First-principles data

When the (001) facet of Sc$_{3}$Se$_{2}$S [Immm] (11.4 Å thin film) is calculated with HISS, the work function is 2.98 eV.